Simulation summary

a-B6C50H14Si30 (2.695 g/cc) by r2SCAN with HSE06's shift (remark: a learned potential made the glass; this method failed a lab check: refractive index) → n(633 nm) 2.735
amorphous Hf64Al18Zr18 oxide by r²SCAN (remark: a learned potential made the glass) → static relative permittivity 20.4
a-Al2O3–Y2O3 (74 mol% Al2O3, 26 mol% Y2O3) by r2SCAN with HSE06's shift (remark: a learned potential made the glass) → computed Tauc band gap 5.81 eV, n(633 nm) 1.773
Ti50Zr33Ta17 metallic glass (at.%) by r²SCAN (remark: a learned potential made the glass) → mass density ρm 7.240 g cm⁻³, avg. bond length 3.015 Å, E_form 0.151 eV per atom
amorphous Ge32Sn12Te41Se15 by r2SCAN with HSE06's shift (remark: a learned potential made the glass; this method failed a lab check: Tauc gap, between like materials) → computed Tauc band gap 0.283 eV
a-(Al2O3)0.593(Li2O)0.177(TiO2)0.23 by r2SCAN with HSE06's shift (remark: a learned potential made the glass) → computed Tauc band gap 4.60 eV, n(633 nm) 1.755
a-(In2O3)0.27(SnO2)0.34(Al2O3)0.149(HfO2)0.241 by r²SCAN (remark: a learned potential made the glass) → static relative permittivity 14.2
a-(ZrO2)0.67(WO3)0.33 by r2SCAN with HSE06's shift (remark: a learned potential made the glass) → computed Tauc band gap 4.29 eV, n(633 nm) 2.105
Ti56W24Al20 metallic glass (at.%) by r²SCAN (remark: a learned potential made the glass) → mass density ρm 7.642 g cm⁻³, ⟨CN⟩ 12.4, avg. bond length 2.869 Å, E_form 0.00988 eV per atom
a-In13Sb17Te31Se39 (at.%) by r2SCAN+rVV10 (remark: a learned potential made the glass) → mass density ρm 5.467 g cm⁻³, modulus of elasticity 21.8 GPa, avg. bond length 2.744 Å, E_form -0.196 eV per atom
a-N30Si70 (2.607 g/cc) by r2SCAN with HSE06's shift (remark: a learned potential made the glass; this method failed a lab check: refractive index) → n(633 nm) 3.421
a-S60As40 by r²SCAN (remark: a learned potential made the glass) → static relative permittivity 9.61
a-(Al2O3)0.416(BaO)0.4(P2O5)0.184 by r2SCAN+rVV10 (remark: a learned potential made the glass) → mass density ρm 3.607 g cm⁻³, modulus of elasticity 58.0 GPa, mean number of nearest neighbours around a cation 5.13, avg. bond length 2.154 Å, E_form -3.10 eV per atom
amorphous Ti59Ge32Al9 oxide by r2SCAN+rVV10 (remark: a learned potential made the glass) → mass density ρm 3.909 g cm⁻³, modulus of elasticity 97.6 GPa, mean number of nearest neighbours around a cation 5.00, avg. bond length 1.874 Å, E_form -2.76 eV per atom
a-Ge35Te65 (at.%) by r²SCAN (remark: a learned potential made the glass) → static relative permittivity 28.1
a-Si16Sb24Te25.8Se34.2 (at.%) by a learned potential → ρ_mass 4.569 g cm⁻³, number density 29.38 atoms/nm³, ⟨r⟩ 2.727
amorphous Hf50La50 oxide by r²SCAN (remark: a learned potential made the glass) → static relative permittivity 21.7
amorphous Si57Ca17Li14Ti12 oxide by r2SCAN with HSE06's shift (remark: a learned potential made the glass) → computed Tauc band gap 5.03 eV, n(633 nm) 1.616
a-In2O3–ZnO (60 mol% In2O3, 40 mol% ZnO) by r2SCAN+rVV10 (remark: a learned potential made the glass) → mass density ρm 6.611 g cm⁻³, modulus of elasticity 106 GPa, mean number of nearest neighbours around a cation 5.25, avg. bond length 2.126 Å, E_form -1.72 eV per atom
amorphous Si oxynitride with 27% N by r²SCAN (remark: a learned potential made the glass) → E_form -2.307 eV per atom
a-(HfO2)0.742(Sc2O3)0.157(Lu2O3)0.101 by r2SCAN with HSE06's shift (remark: a learned potential made the glass) → computed Tauc band gap 5.50 eV, n(633 nm) 2.044
a-Al0.69Si0.31O0.97N0.46 by r2SCAN+rVV10 (remark: a learned potential made the glass) → mass density ρm 3.047 g cm⁻³, modulus of elasticity 170 GPa, mean number of nearest neighbours around a cation 4.26, avg. bond length 1.796 Å, E_form -2.47 eV per atom
amorphous La52Y33Sc15 oxide by r²SCAN (remark: a learned potential made the glass) → static relative permittivity 22.7
a-ZrO1.77N0.15 by r²SCAN (remark: a learned potential made the glass) → static relative permittivity 25.7
a-(Al2O3)0.416(SiO2)0.4(P2O5)0.184 by r2SCAN with HSE06's shift (remark: a learned potential made the glass) → computed Tauc band gap 6.73 eV, n(633 nm) 1.541
a-Ge31Sb7Se62 (at.%) by r2SCAN with HSE06's shift (remark: a learned potential made the glass; this method failed a lab check: Tauc gap, between like materials) → computed Tauc band gap 1.52 eV
amorphous Ga8Se92 by r2SCAN+rVV10 (remark: a learned potential made the glass) → mass density ρm 4.280 g cm⁻³, modulus of elasticity 14.4 GPa, ⟨CN⟩ 2.21, avg. bond length 2.375 Å, E_form -0.0343 eV per atom
amorphous Hf88La12 oxide by r2SCAN+rVV10 (remark: a learned potential made the glass) → mass density ρm 9.021 g cm⁻³, modulus of elasticity 138 GPa, mean number of nearest neighbours around a cation 6.55, avg. bond length 2.161 Å, E_form -3.75 eV per atom
a-(ZrO2)0.824(La2O3)0.176 by r2SCAN with HSE06's shift (remark: a learned potential made the glass) → computed Tauc band gap 5.20 eV, n(633 nm) 2.147
amorphous Hf51Al49 oxynitride with 14% N by r2SCAN with HSE06's shift (remark: a learned potential made the glass) → computed Tauc band gap 4.66 eV, n(633 nm) 2.013
a-(In2O3)0.399(HfO2)0.35(ZnO)0.252 by r2SCAN with HSE06's shift (remark: a learned potential made the glass) → n(633 nm) 2.081
a-(Nb2O5)0.379(BaO)0.621 by r²SCAN (remark: a learned potential made the glass) → static relative permittivity 15.6